Calculated properties

detailed balance with unit sticking on RPBE//rev-vdW-DF2 run on Al(CH₃)₃ on Rh(100) (remark: the same calculation in rev-vdW-DF2 missed its lab check on binding energies) finished: log10 of the desorption rate constant in s⁻¹ at 200 °C = 11.5, log10 of the desorption rate constant in s⁻¹ at 300 °C = 12.8, log10 of the desorption rate constant in s⁻¹ at 400 °C = 13.7
detailed balance with unit sticking on r2SCAN+rVV10//rev-vdW-DF2 run on SiH₃CH₃* on TiSi₂(131) (C54 phase, Si/Ti termination, cell with a < b < c) (remark: the same calculation in rev-vdW-DF2 missed its lab check on binding energies) finished: log10 of the desorption rate constant in s⁻¹ at 200 °C = 3.5, log10 of the desorption rate constant in s⁻¹ at 300 °C = 5.7, log10 of the desorption rate constant in s⁻¹ at 400 °C = 7.3
detailed balance with unit sticking on rev-vdW-DF2 run on CH₃N(CH₃)CH₂CHCH₂ on Al/Cu-terminated θ-CuAl₂(101) (remark: this method missed its lab check on binding energies) finished: log10 of the desorption rate constant in s⁻¹ at 200 °C = 3.9, log10 of the desorption rate constant in s⁻¹ at 300 °C = 6.5, log10 of the desorption rate constant in s⁻¹ at 400 °C = 8.3
detailed balance with unit sticking on optB88-vdW//rev-vdW-DF2 run on NO adsorbed on Al/Cu-terminated η2-CuAl(001) (axes b < c < a) (remark: the same calculation in rev-vdW-DF2 missed its lab check on binding energies) finished: log10 of the desorption rate constant in s⁻¹ at 200 °C = -12.2, log10 of the desorption rate constant in s⁻¹ at 300 °C = -7.1, log10 of the desorption rate constant in s⁻¹ at 400 °C = -3.6
detailed balance with unit sticking on RPBE//rev-vdW-DF2 run on Ni(acac)2 adsorbed on Al-terminated Ni2Al3(10-11), acac: acetylacetonate (remark: the same calculation in rev-vdW-DF2 missed its lab check on binding energies) finished: log10 of the desorption rate constant in s⁻¹ at 200 °C = -13.4, log10 of the desorption rate constant in s⁻¹ at 300 °C = -7.7, log10 of the desorption rate constant in s⁻¹ at 400 °C = -3.7
detailed balance with unit sticking on r2SCAN+rVV10//rev-vdW-DF2 run on atomic Br adsorbed on Al-terminated D023-ZrAl3(110) (remark: the same calculation in rev-vdW-DF2 missed its lab check on binding energies) finished: log10 of the desorption rate constant in s⁻¹ at 200 °C = -25.1, log10 of the desorption rate constant in s⁻¹ at 300 °C = -18.3, log10 of the desorption rate constant in s⁻¹ at 400 °C = -13.5
detailed balance with unit sticking on rev-vdW-DF2 run on CH3C(CH2)CH3 adsorbed on Al-terminated NiAl(100) (remark: this method missed its lab check on binding energies) finished: log10 of the desorption rate constant in s⁻¹ at 200 °C = 0.7, log10 of the desorption rate constant in s⁻¹ at 300 °C = 3.6, log10 of the desorption rate constant in s⁻¹ at 400 °C = 5.6
detailed balance with unit sticking on rev-vdW-DF2 run on HiPr-amd adsorbed on Ni/Si-terminated NiSi(010) (axes b < a < c), HiPr-amd: N,N'-diisopropylacetamidine (remark: this method missed its lab check on binding energies) finished: log10 of the desorption rate constant in s⁻¹ at 200 °C = -3.5, log10 of the desorption rate constant in s⁻¹ at 300 °C = 0.7, log10 of the desorption rate constant in s⁻¹ at 400 °C = 3.6
detailed balance with unit sticking on optB88-vdW//rev-vdW-DF2 run on SiBr3CH3 adsorbed on Si-terminated Mo5Si3(110) (remark: the same calculation in rev-vdW-DF2 missed its lab check on binding energies; an adsorbed state has a lower form, perhaps behind a barrier) finished: log10 of the desorption rate constant in s⁻¹ at 200 °C = 11.0, log10 of the desorption rate constant in s⁻¹ at 300 °C = 11.9, log10 of the desorption rate constant in s⁻¹ at 400 °C = 12.6
detailed balance with unit sticking on rev-vdW-DF2 run on SiBr₃CH₃ on Si-terminated ZrSi₂(021) (cell axes c < a < b) (remark: this method missed its lab check on binding energies) finished: log10 of the desorption rate constant in s⁻¹ at 200 °C = 12.0, log10 of the desorption rate constant in s⁻¹ at 300 °C = 12.7, log10 of the desorption rate constant in s⁻¹ at 400 °C = 13.2
detailed balance with unit sticking on rev-vdW-DF2 run on AlH2(Me-amd) adsorbed on Al/Ru-terminated RuAl(110), Me-amd: N,N'-dimethylacetamidinate (remark: this method missed its lab check on binding energies) finished: log10 of the desorption rate constant in s⁻¹ at 200 °C = -24.1, log10 of the desorption rate constant in s⁻¹ at 300 °C = -17.0, log10 of the desorption rate constant in s⁻¹ at 400 °C = -12.0